methyl-terminated amorphous SiO2 with residual OH (2.8 Si-CH3 and 1.4 OH per nm²), a model of SiOCH, reaction toluidine → C7H8N* + H* (by N-H scission, opening one of the surface's Si-O bonds; toluidine = p-toluidine), 1.45 nm² cell by r²SCAN+rVV10 (remark: one patch of a glass that a learned potential made; the slab may have a lower form) => dTS(H–O) of the bond formed in the reaction 1.19 Å, dTS(N–Si) of the bond formed in the reaction 1.85 Å, N–H separation at the saddle point for the bond that breaks 1.25 Å, O–Si separation at the saddle point for the bond that breaks 2.23 Å, lower bound on the imaginary frequency along the reaction coordinate at the transition state 738 cm⁻¹
InGaZnO4 (amorphous), O atom (bonded to 2 In and 1 Ga; 1.52 Å from the defect) at interstitial H (charge +1; as a hydroxyl; nearest metals Ga at 2.5 Å, In at 2.6 Å, In at 2.7 Å, In at 2.9 Å and Ga at 2.9 Å) by r2SCAN (remark: not checked against measurements; a learned potential made the glass; includes a lasting rearrangement of the glass; without the cell's charged background, about 0.2 eV higher per unit of positive charge; with the core hole its sign may differ) => initial-state O 1s binding energy relative to the average for oxygen in the defect-free film -0.16 eV, O 1s BE shift (initial state only, same atom, defective minus pristine) 0.48 eV